Calculated properties

With AM05, we obtain for orthorhombic ordered SrNi2Mg2.5Zn0.5 [Cmmm] (remark: doubtful: it includes the strain energy of another functional's geometry) an E_mix (ref. SrNi2Zn3 and SrNi2Mg3, both P6/mmm) of 0.730 meV/atom.